HSE06 on r2SCAN geometries run on amorphous indium zinc oxide with an atomic In:Zn ratio of 2:1, H atom (neighbours In at 1.79 Å (which has 5 O), In at 2.31 Å (5 O); nearest O at 2.31 and 2.58 Å) at an O vacancy holding two H (charge 0; as two H on metals; the missing O was bonded to 4 In; nearest metals In at 1.9 Å, In at 2.1 Å, In at 2.4 Å, In at 2.6 Å and In at 3.4 Å) (remark: such values missed their lab check, which had only other elements; a learned potential made the glass) finished: quadrupole coupling C_Q of ²H = 0.044 MHz, field-gradient asymmetry η = 0.30
r2SCAN run on In2O3 in the amorphous state, H atom (of a hydroxyl; nearest O at 0.971 and 2.04 Å; its O has In at 2.24 Å (which has 5 O), In at 2.33 Å (6 O), In at 2.34 Å (6 O)) at interstitial H (charge -1; as a hydroxyl; nearest metals In at 2.5 Å, In at 2.6 Å, In at 2.6 Å, In at 2.7 Å and In at 3.0 Å) (remark: such values missed their lab check, which had only other elements; a learned potential made the glass; it may ionize in a larger cell; metals trap two of the electrons, and in HSE06 such forms are almost never as stable as charge +1; includes a lasting rearrangement of the glass) finished: quadrupole coupling C_Q of ²H = 0.284 MHz, field-gradient asymmetry η = 0.03
LAK on r2SCAN geometries run on amorphous In-Ga oxide (In:Ga = 3:1), H atom (of a hydroxyl; nearest O at 0.974 and 1.92 Å; its O has In at 2.13 Å (which has 6 O), Ga at 2.20 Å (5 O), In at 2.25 Å (6 O)) at interstitial H (charge +1; as a hydroxyl; nearest metals Ga at 2.2 Å, In at 2.6 Å, In at 2.6 Å, In at 2.7 Å and In at 2.7 Å) (remark: such values missed their lab check, which had only other elements; a learned potential made the glass) finished: quadrupole coupling C_Q of ²H = 0.265 MHz, field-gradient asymmetry η = 0.03
r2SCAN run on non-crystalline In–Ga–Zn oxide with [In]:[Ga]:[Zn] = 1:3:6, H atom (neighbours Ga at 1.60 Å (which has 4 O), Zn at 1.84 Å (4 O); nearest O at 2.32 and 2.49 Å) at an O vacancy with one H 3.7 Å away (charge -1; as H on metal; the missing O was bonded to 1 Ga and 3 Zn; the metals nearest to the vacant site are Ga at 1.3 Å, Ga at 1.7 Å, Zn at 2.3 Å, Zn at 3.3 Å and Zn at 3.4 Å) (remark: such values missed their lab check, which had only other elements; a learned potential made the glass; metals trap two of the electrons, and in HSE06 such forms are almost never as stable as charge +1) finished: quadrupole coupling C_Q of ²H = 0.058 MHz, field-gradient asymmetry η = 0.56
LAK on r2SCAN geometries run on non-crystalline In–Ga–Zn oxide with [In]:[Ga]:[Zn] = 4:2:3, H atom (neighbours Ga at 1.73 Å (which has 5 O), Zn at 1.75 Å (4 O); nearest O at 2.50 and 2.67 Å) at an O vacancy with one H 2.8 Å away (charge -1; as H on metal; the missing O was bonded to 3 In; the metals nearest to the vacant site are In at 1.9 Å, In at 2.0 Å, In at 2.5 Å, In at 3.1 Å and In at 3.2 Å) (remark: such values missed their lab check, which had only other elements; a learned potential made the glass; metals trap two of the electrons, and in HSE06 such forms are almost never as stable as charge +1; the sign means little, as η is near 1) finished: quadrupole coupling C_Q of ²H = -0.041 MHz, field-gradient asymmetry η = 0.96
r2SCAN run on amorphous In-Ga-Zn oxide (In:Ga:Zn = 1:2:1), H atom (neighbours Zn at 1.80 Å (which has 3 O), In at 1.80 Å (4 O); nearest O at 2.58 and 2.69 Å; H at 2.05 Å) at an O vacancy holding two H (charge 0; as two H on metals; the missing O was bonded to 1 In, 1 Ga and 1 Zn; nearest metals Zn at 1.8 Å, Ga at 2.1 Å, In at 2.6 Å, Ga at 3.1 Å and Ga at 3.2 Å) (remark: such values missed their lab check, which had only other elements; a learned potential made the glass) finished: quadrupole coupling C_Q of ²H = 0.069 MHz, field-gradient asymmetry η = 0.17
r2SCAN run on amorphous In-Ga oxide (In:Ga = 1:2), H atom (of a hydroxyl; nearest O at 0.979 and 1.85 Å; its O has In at 2.17 Å (which has 5 O), In at 2.19 Å (6 O)) at an O vacancy holding two H (charge +2; as one H on metal and a hydroxyl; the missing O was bonded to 2 Ga; nearest metals Ga at 1.8 Å, Ga at 2.0 Å, Ga at 2.7 Å, In at 3.3 Å and In at 3.5 Å) (remark: such values missed their lab check, which had only other elements; a learned potential made the glass) finished: quadrupole coupling C_Q of ²H = 0.250 MHz, field-gradient asymmetry η = 0.06
r2SCAN run on non-crystalline In–Ga–Zn oxide with [In]:[Ga]:[Zn] = 3:1:1, H atom (of a hydroxyl; nearest O at 0.968 and 2.17 Å; its O has Zn at 2.10 Å (which has 5 O), In at 2.21 Å (4 O), In at 2.30 Å (6 O)) at interstitial H (charge -1; as a hydroxyl; nearest metals Zn at 2.4 Å, Zn at 2.7 Å, In at 2.7 Å, In at 2.9 Å and In at 2.9 Å) (remark: such values missed their lab check, which had only other elements; a learned potential made the glass; metals trap two of the electrons, and in HSE06 such forms are almost never as stable as charge +1; includes a lasting rearrangement of the glass) finished: quadrupole coupling C_Q of ²H = 0.291 MHz, field-gradient asymmetry η = 0.01